According to EAM (force field), PtNi5 (space group Cmmm) (remark: without LO-TO splitting) has a highest optical phonon frequency at Γ of 303 cm⁻¹. According to DFT (PBEsol), orthorhombic Sc₃As₂S (space group Immm) (ε_biax = -3% in the (100) plane) (remark: without LO-TO splitting) has a highest optical phonon frequency at Γ of 332 cm⁻¹. At the WC level, cubic nickel germanide (space group P2₁3) (remark: without LO-TO splitting) shows a highest optical phonon frequency at Γ of 244 cm⁻¹. At the DFT (r2SCAN) level, tetragonal barium orthogermanate (space group I4/mmm) (-1% [001] uniaxial strain) (remark: without LO-TO splitting) shows a highest optical phonon frequency at Γ of 549 cm⁻¹.